optB88-vdW//r2SCAN+rVV10 run on bare (110) face of molybdenum, reaction [C6H6N]* + MoF6 → F* + [C6H6N]MoF5* at a full inhibitor layer of aniline (bound by aniline → C6H6N* + ½ H2; 2.6 per nm²), 1.54 nm² cell (remark: not checked against measurements) finished: transition-state energy relative to the separated reactants = -1.15 eV, reaction energy to the adsorbed products, relative to the separated reactants = -1.51 eV
optB88-vdW//r2SCAN+rVV10 run on bare (0001) face of ruthenium, reaction TaCl5 → TaCl4* + Cl* at a full inhibitor layer of butanethiol (bound by BuSH → C4H9S* + ½ H2; 5.7 per nm²), 1.57 nm² cell (remark: not checked against measurements; an unconfirmed saddle; the inhibitors move aside, over an unknown barrier) finished: transition-state energy relative to the separated reactants = 1.19 eV, activation energy from the adsorbed state = 1.99 eV, transition-state destabilization by the inhibitor (positive if raised), inhibited minus uninhibited surface at their respective best sites = 4.41 eV
r2SCAN+rVV10 run on bare TiN(100), reaction [CHO2]* + Mo(CO)6 → [CHO2]Mo(CO)5* + CO at a full inhibitor layer of HCOOH (bound by HCOOH → CHO2* + ½ H2; 5.6 per nm²), 1.78 nm² cell (remark: not checked against measurements; from a constrained structure, not a true saddle) finished: transition-state energy relative to the separated reactants = 1.45 eV
optB88-vdW//r2SCAN+rVV10 run on bare (111) face of copper, reaction CoCp(CO)2 → Co(C5H5)(CO)* + CO* (CoCp(CO)2 = dicarbonyl(cyclopentadienyl)cobalt) at a full inhibitor layer of acetylacetone (enol) (bound by Hacac → C5H7O2* + ½ H2; 2.7 per nm²), 1.48 nm² cell (remark: not checked against measurements; a higher saddle may lie on the way; the inhibitors move aside, over an unknown barrier) finished: transition-state energy relative to the separated reactants = -0.16 eV, activation energy from the adsorbed state = 0.34 eV, transition-state destabilization by the inhibitor (positive if raised), inhibited minus uninhibited surface at their respective best sites = 0.48 eV
HSE06-D3(BJ)//r2SCAN+rVV10 run on a-HfO2 with a surface OH coverage of 6.7 per nm², reaction O-H* + Hf(NMe2)4 → O-Hf(NMe2)3* + HNMe2 (Hf(NMe2)4 = tetrakis(dimethylamido)hafnium) at a full inhibitor layer of 1-octanethiol (bound by OctSH + OH* → C8H17S* + H2O; 4.2 per nm²), 1.19 nm² cell (remark: not checked against measurements; from a constrained structure, not a true saddle; one patch of a glass that a learned potential made) finished: transition-state energy relative to the separated reactants = 4.21 eV, activation energy from the adsorbed state = 4.85 eV, transition-state destabilization by the inhibitor (positive if raised), inhibited minus uninhibited surface at their respective best sites = 6.26 eV
r2SCAN+rVV10 run on a-SiO2 with a surface OH coverage of 4.1 per nm², reaction O-H* + MoO2Cl2 → O-MoO2Cl* + HCl at a full inhibitor layer of phenol (bound by phenol + OH* → C6H5O* + H2O; 4.1 per nm²), less one molecule per cell,, 1.45 nm² cell (remark: not checked against measurements; one patch of a glass that a learned potential made; the slab has a lower form) finished: transition-state energy relative to the separated reactants = 0.94 eV, activation energy from the adsorbed state = 1.52 eV, reaction energy to the adsorbed products, relative to the separated reactants = 0.78 eV, reaction energy from the separated reactants to the separated products = 0.34 eV
r2SCAN+rVV10 run on bare W(110), reaction Ru(tmm)(CO)3 → Ru(tmm)(CO)2* + CO* (Ru(tmm)(CO)3 = tricarbonyl(trimethylenemethane)ruthenium) at a full inhibitor layer of butanethiol (bound by BuSH → C4H9S* + ½ H2; 6.1 per nm²), 1.48 nm² cell (remark: not checked against measurements; the inhibitors move aside, over an unknown barrier; the top may be a constrained point on the way into the layer) finished: transition-state energy relative to the separated reactants = 5.68 eV, transition-state destabilization by the inhibitor (positive if raised), inhibited minus uninhibited surface at their respective best sites = 11.41 eV
r2SCAN+rVV10 run on w-CoO(0001) with a bridging OH density of 5.7 × 10¹⁴ cm⁻² (Co native oxide model), reaction MoCl5 → MoCl4* + Cl* at a full inhibitor layer of 3-hexyne (bound by hexyne + H* → C6H11*; 2.8 per nm²), 1.40 nm² cell (remark: not checked against measurements; from a constrained structure, not a true saddle; its electronic state is in doubt) finished: transition-state energy relative to the separated reactants = 0.25 eV, transition-state destabilization by the inhibitor (positive if raised), inhibited minus uninhibited surface at their respective best sites = 4.33 eV
HSE06-D3(BJ)//r2SCAN+rVV10 run on hydroxylated wurtzite ZnO(0001) (5.6 bridging OH/nm²), reaction Ru(tmm)(CO)3 → RuC7H6O3* (in which the surface's O-H bond parts; Ru(tmm)(CO)3 = tricarbonyl(trimethylenemethane)ruthenium) at a full inhibitor layer of (dimethylamino)trimethylsilane (bound by SiMe3(NMe2) + H* → SiC3H9* + C2H7N; 2.8 per nm²), less one molecule per cell,, 1.44 nm² cell (remark: not checked against measurements; the polar slab has an unscreened field) finished: transition-state energy relative to the separated reactants = -0.16 eV, activation energy from the adsorbed state = 0.70 eV